DFT results

## TlBiSnCl6 (space group P42nm), 119Sn Mössbauer spectrum
r2SCAN+rVV10 results
Sn Mössbauer isomer shift with respect to CaSnO3 or SnO2: 4.29 mm/s
Mössbauer quadrupole splitting of tin: 0.20 mm/s
EFG tensor eigenvalue Vzz for Sn: -2.34 ×10²¹ V/m²
quadrupole asymmetry parameter for tin: 0.33

## Na3InCl6 (space group P-31c)
r2SCAN+rVV10 results
number of electrons in occupied 5s states per In atom: 0.8
occupied In 5s band centre relative to the VBM: -5.43 eV
number of electrons in occupied 5p states per In atom: 1.4
number of electrons in occupied 3p states per Cl atom: 5.6
occupied Cl 3p band centre relative to the VBM: -0.86 eV